Calculated properties

Crystal & Symmetry & Theory & Remark & Result \\
\hline
full-Heusler Fe2NbAl & Fm-3m & r2SCAN meta-GGA & - & maximum phonon frequency 403 cm⁻¹; highest Γ-point LO phonon wavenumber 383 cm⁻¹; mean phonon frequency 263 cm⁻¹; Debye characteristic temperature from the first moment of the phonon spectrum 505 K; largest gap in the vibrational density of states (VDOS) 31 cm⁻¹; zero-point vibrational energy 48.9 meV/atom \\
orthorhombic silicon diarsenide & Pbam & r2SCAN+rVV10 & - & maximum phonon frequency 445 cm⁻¹; mean phonon frequency 225 cm⁻¹; Debye characteristic temperature from the first moment of the phonon spectrum 431 K; largest gap in the vibrational density of states (VDOS) 97 cm⁻¹; zero-point vibrational energy 41.8 meV/atom; specific heat c$_{v}$ at 298 K 0.373 J/(g K) \\
indium niobate & P2/c & r2SCAN meta-GGA & - & maximum phonon frequency 828 cm⁻¹; highest Γ-point LO phonon wavenumber 823 cm⁻¹; mean phonon frequency 366 cm⁻¹; Debye characteristic temperature from the first moment of the phonon spectrum 701 K; largest gap in the vibrational density of states (VDOS) 0 cm⁻¹; zero-point vibrational energy 68.0 meV/atom \\
ordered Sr$_{0.5}$Ca$_{0.5}$O & P4/mmm & r2SCAN meta-GGA & - & maximum phonon frequency 527 cm⁻¹; highest Γ-point LO phonon wavenumber 527 cm⁻¹; mean phonon frequency 246 cm⁻¹; Debye characteristic temperature from the first moment of the phonon spectrum 473 K; largest gap in the vibrational density of states (VDOS) 0 cm⁻¹; zero-point vibrational energy 45.8 meV/atom \\
Ba$_{2}$(CO$_{3}$)F$_{2}$ & Pbcn & r2SCAN meta-GGA & - & maximum phonon frequency 1510 cm⁻¹; highest Γ-point LO phonon wavenumber 1510 cm⁻¹; mean phonon frequency 381 cm⁻¹; Debye characteristic temperature from the first moment of the phonon spectrum 731 K; largest gap in the vibrational density of states (VDOS) 358 cm⁻¹; zero-point vibrational energy 70.9 meV/atom \\
Bi$_{2}$FeO(SeO$_{3}$)$_{2}$Cl$_{3}$ & P2$_{1}$/m & r2SCAN+U+rVV10 & - & maximum phonon frequency 844 cm⁻¹; highest Γ-point LO phonon wavenumber 840 cm⁻¹; mean phonon frequency 288 cm⁻¹; Debye characteristic temperature from the first moment of the phonon spectrum 553 K; largest gap in the vibrational density of states (VDOS) 79 cm⁻¹; zero-point vibrational energy 53.6 meV/atom \\
Cu$_{3}$VTe$_{2}$Se$_{2}$ & Cmm2 & r2SCAN meta-GGA & - & maximum phonon frequency 349 cm⁻¹; highest Γ-point LO phonon wavenumber 342 cm⁻¹; mean phonon frequency 160 cm⁻¹; Debye characteristic temperature from the first moment of the phonon spectrum 306 K; largest gap in the vibrational density of states (VDOS) 93 cm⁻¹; zero-point vibrational energy 29.7 meV/atom \\
tetragonal Ag2MnInSe4 & I-4 & r2SCAN+rVV10 & - & maximum phonon frequency 243 cm⁻¹; mean phonon frequency 127 cm⁻¹; Debye characteristic temperature from the first moment of the phonon spectrum 244 K; largest gap in the vibrational density of states (VDOS) 23 cm⁻¹; zero-point vibrational energy 23.6 meV/atom; specific heat c$_{v}$ at 298 K 0.273 J/(g K) \\
In$_{2}$GaVO$_{6}$ & R3 & r2SCAN+U & - & maximum phonon frequency 662 cm⁻¹; mean phonon frequency 347 cm⁻¹; Debye characteristic temperature from the first moment of the phonon spectrum 666 K; largest gap in the vibrational density of states (VDOS) 9 cm⁻¹; zero-point vibrational energy 64.6 meV/atom; specific heat c$_{v}$ at 298 K 0.434 J/(g K) \\
ordered GeTe$_{0.2}$Se$_{0.8}$ & C2/m & r2SCAN meta-GGA & has imaginary modes; may be too low, without LO-TO splitting & maximum phonon frequency 201 cm⁻¹ \\
BaSnP$_{2}$Se$_{8}$ & P-3 & r2SCAN+rVV10 & - & maximum phonon frequency 463 cm⁻¹; mean phonon frequency 158 cm⁻¹; Debye characteristic temperature from the first moment of the phonon spectrum 304 K; largest gap in the vibrational density of states (VDOS) 151 cm⁻¹; zero-point vibrational energy 29.5 meV/atom; specific heat c$_{v}$ at 298 K 0.293 J/(g K) \\
half-Heusler HfNiSi & - & r2SCAN meta-GGA & - & maximum phonon frequency 350 cm⁻¹; highest Γ-point LO phonon wavenumber 319 cm⁻¹; mean phonon frequency 226 cm⁻¹; Debye characteristic temperature from the first moment of the phonon spectrum 434 K; largest gap in the vibrational density of states (VDOS) 64 cm⁻¹; zero-point vibrational energy 42.1 meV/atom \\
La$_{4}$Ce$_{3}$YN$_{8}$ & R-3m & r2SCAN meta-GGA & - & maximum phonon frequency 459 cm⁻¹; mean phonon frequency 208 cm⁻¹; Debye characteristic temperature from the first moment of the phonon spectrum 400 K; largest gap in the vibrational density of states (VDOS) 0 cm⁻¹; zero-point vibrational energy 38.8 meV/atom; specific heat c$_{v}$ at 298 K 0.308 J/(g K) \\
lithium yttrium polyphosphate & C2/c & r2SCAN meta-GGA & - & maximum phonon frequency 1346 cm⁻¹; highest Γ-point LO phonon wavenumber 1337 cm⁻¹; mean phonon frequency 532 cm⁻¹; Debye characteristic temperature from the first moment of the phonon spectrum 1020 K; largest gap in the vibrational density of states (VDOS) 107 cm⁻¹; zero-point vibrational energy 98.9 meV/atom \\
ordered Mg$_{0.75}$Cd$_{0.25}$S & P-43m & r2SCAN meta-GGA & - & maximum phonon frequency 412 cm⁻¹; highest Γ-point LO phonon wavenumber 412 cm⁻¹; mean phonon frequency 230 cm⁻¹; Debye characteristic temperature from the first moment of the phonon spectrum 441 K; largest gap in the vibrational density of states (VDOS) 18 cm⁻¹; zero-point vibrational energy 42.8 meV/atom \\
BaCaMnTe$_{3}$ & Pnma & r2SCAN+rVV10 & - & maximum phonon frequency 224 cm⁻¹; mean phonon frequency 105 cm⁻¹; Debye characteristic temperature from the first moment of the phonon spectrum 202 K; largest gap in the vibrational density of states (VDOS) 34 cm⁻¹; zero-point vibrational energy 19.6 meV/atom; specific heat c$_{v}$ at 298 K 0.237 J/(g K) \\